[transition-state theory on r2SCAN+rVV10] clean Ru(0001) surface, reaction Ru(EtCp)(NC4H4) → C11H12NRu* + H* (by C-H scission; Ru(EtCp)(NC4H4) = (ethylcyclopentadienyl)(pyrrolyl)ruthenium) at a full inhibitor layer of acetic acid (bound by AcOH → C2H3O2* + ½ H2; 7.6 per nm²), 10 Pa gas pressure, 1.57 nm² cell (remark: not checked against measurements; an inhibitor lifts off the surface, over an unknown barrier; from a constrained structure, not a true saddle; includes a rearrangement of the surface; the inhibitors move aside, over an unknown barrier; with estimated vibrations): Arrhenius activation energy of the reaction from the adsorbed state at 250 °C = 6.18 eV, log10 of the pre-exponential factor for the reaction from the adsorbed state in s⁻¹ at 250 °C = 12.6, log10[k(250 °C)/s⁻¹] for the adsorbed precursor state reacting = -46.9, log10 of the reaction probability per impingement at T = 250 °C = -60.7
[DD-PBE0 on HSE06 geometries] monoclinic ZnGaInO4 (P2/m, No. 10), pair made of an interstitial H atom and the O self-interstitial, Ga and Zn ordered in rows, charge 0, spin 1/2, about C1 symmetry, nucleus: In with 6 O at 2.16 to 2.24 Å, 5.07 Å from the atom with the most spin (remark: this charge is never the stable one; the isotropic part lacks core polarization): A_iso(¹¹⁵In) = -5.41 MHz, b(¹¹⁵In) (A∥ = a + 2b) = -0.10 MHz
[DFT-r2SCAN] wurtzite ZnO (P63mc), Cu on Zn's site (remark: the spin is unsure): unpaired-spin count for q = +1 = 2, unpaired-spin count for q = 0 = 1, unpaired-spin count for q = -1 = 0.0, μ_Cu in the PAW sphere at defect charge state q = +1 = 0.82 μ_B, μ_Cu in the PAW sphere at defect charge state q = 0 = 0.67 μ_B
[rev-vdW-DF2] low-cristobalite SiO2(101) (single-silanol coverage: 4.9 nm⁻²), band of the bend of OH bonded to Si (mixed with the Si-O stretch of OH bonded to Si; 3 modes per cell) at the reacting site after the step O-H* + HfCl4 → O-HfCl3* + HCl, A_cell = 1.6 nm² (remark: such values missed their lab check in r2SCAN+rVV10; the product may have lower forms; less sure, as it couples to atoms that were held): ω_harm (intensity-weighted mean) = 861 1/cm
[DFT (LDA)] La/Al co-doped SrTiO3 perovskite (1 La replacing Sr and 1 Al replacing Ti per 4 f.u.), lowest arrangement found, (111) film at 0% biaxial strain, space group P1, pseudocubic axes a ≤ b ≤ c (remark: the same calculation in r2SCAN+rVV10 missed its lab check; functionals disagree on how polar it is; for one orientation of the dopants; the cell is polar, so this may be a frozen ferroelectric's response; r2SCAN+rVV10 missed a lab check of how strain shifts anatase's soft mode; omits the quantum motion that keeps real SrTiO3 non-polar): soft-mode wavenumber along a = 94 1/cm, soft-mode frequency (E ∥ b) = 40 1/cm, soft-mode wavenumber along c = 175 1/cm, soft-mode dielectric strength normalised to the sum over all polar phonons (E ∥ a) = 0.18, soft-mode share of the b-axis lattice permittivity = 0.16, relative weight of the soft mode in the phonon part of the permittivity (E ∥ c) = 0.43
[r2SCAN+rVV10] InMe3 adsorbed on TiN(111), with a full layer of O in the places of the next N, intact molecule, surface coverage 1.08 nm^-2 (remark: an idealized termination; at best metastable, as a reacted form is lower in r2SCAN+rVV10): Bader charge on the adsorbate (net, positive for electron loss) = 0.09 e, work function change upon adsorption = 0.07 eV
[r2SCAN+rVV10] amorphous ZrO2, one H2 molecule, at one cell's lowest site, centred 2.45 Å from the nearest atom of the undisturbed glass, closest contact H to O 2.38 Å, at rest (remark: a learned potential made the glass; for the intact gas, which may also react with the glass): net Bader charge on the molecule = -0.01 e, separation of the bonded atoms in the molecule = 0.750 angstrom, maximum displacement magnitude among the glass matrix atoms = 0.11 angstrom, glass strain energy = 0.04 eV
[HSE06 ΔSCF on r2SCAN+rVV10 geometries] clean Ge(100)-p(2×2) surface with asymmetric dimers, Al atom (in C2H6Al; bonded to 2 C, and to Ge of the surface) of reacted AlMe3 (split into C2H6Al (on Ge) and CH3 (on Ge)), adsorbate coverage of 0.78 per nm² (remark: not checked against measurements; other products may be lower): Al 2p3/2 chemical shift referenced to Al bonded to 3 C in trimethylaluminum (TMA) vapor = -1.40 eV
[HISS] interstitial H in amorphous In-Ga oxide (In:Ga = 1:1), 180-atom sample no. 4 (remark: a learned potential made the glass; not checked against measurements): level depth EC − ε(+1/-1) with each charge at its own most stable site (charge -1 limited to the hydride form) = -0.57 eV, trap depth below EC of the (+1/-1) level, with the energetically preferred site taken for each charge = -0.01 eV
[r2SCAN+rVV10 + SOC] Sn_BV_N in an unsupported honeycomb BN monolayer (h-BN) (remark: the conduction band edge is a weakly bound state; such values missed their lab check): (+/0) level's depth below the conduction band minimum = 5.28 eV, (0/-) level's depth below the conduction band minimum = 1.15 eV
[HSE06 ΔSCF on r2SCAN+rVV10 geometries] clean Si(100)-p(2×2) surface with asymmetric dimers, Cl atom (in Cl4Ta; bonded to Ta; one of 3 alike) of reacted TaCl5 (split into Cl4Ta (on Si) and Cl (on Si)), adsorbate coverage of 0.85 per nm² (remark: not checked against measurements; other products may be lower; less sure, as electrons probably drifted into a level that the hole pulls down): shift in chlorine 2p3/2 binding energy from the average for nonequivalent chlorine atoms bonded to tantalum in TaCl5 vapor = -1.78 eV
[DFT-HSE06] missing O atom with 2 H atoms added, near the boundary of amorphous Al2O3 on amorphous InGaZn4O7, distance from interface 1 into the amorphous InGaZn4O7: 2.2 Å (remark: one site in one model; a lower structure may be missing; the passivant doesn't stay bonded at the defect; includes a wider rearrangement of the stack; not checked against measurements): binding energy (positive if bound) relative to 2 separate atoms of interstitial H 6.9 Å into the amorphous InGaZn4O7, Fermi level at the VBM of amorphous InGaZn4O7 = -1.32 eV, interstitial-H binding energy (positive if bound) relative to 2 separate H_i 6.9 Å into amorphous InGaZn4O7, Fermi energy at the a-InGaZn4O7 gap center = -1.32 eV
[optB88-vdW on rev-vdW-DF2 geometries] clean (0001) facet of α-phase Al2O3, ordered monolayer of the amine C12H27N (R-NH2 → RNH2*, R = dodecyl), surface density 3.41 molecules per nm², 2 in each cell (remark: not checked against measurements): energy of reaction per attached molecule starting from the unfunctionalised substrate and the gas (negative if downhill) = -3.11 eV
[RPBE//rev-vdW-DF2] CH2CCH2 adsorbed on Mo(111) (remark: the same calculation in rev-vdW-DF2 missed its lab check on binding energies): Gibbs adsorption energy within the harmonic approximation at 200 °C and 10 Pa = -0.43 eV, Gibbs adsorption energy within the harmonic approximation at 300 °C and 10 Pa = -0.17 eV, Gibbs adsorption energy within the harmonic approximation at 400 °C and 10 Pa = 0.10 eV
[harmonic transition-state theory on r2SCAN+rVV10//rev-vdW-DF2] bond scission of adsorbed CHC(C)OH that gives CHC(C)O* and H* on iridium (211) (remark: the same calculation in rev-vdW-DF2 missed its lab check on barriers): lg(k_fwd/s⁻¹) at 200 °C = 6.0, lg(k_fwd/s⁻¹) at 300 °C = 7.2, lg(k_fwd/s⁻¹) at 400 °C = 8.1, log10 of the reverse reaction rate per site in s⁻¹ at unit coverages and 300 °C = 4.8
[r2SCAN on r2SCAN+rVV10 geometries] free-standing (101) slab of polar orthorhombic (Pca21) Hf0.5Zr0.5O2 with 8 cation layers, c-axis polarization, alternating hafnium and zirconium planes, H2O uptake of 2 per 37 Å² per side (remark: not checked against measurements; it may have no barrier to the lower form; sensitive to the arrangement of H; only metastable): vacuum level difference between the polar faces (positive minus negative) = -3.00 eV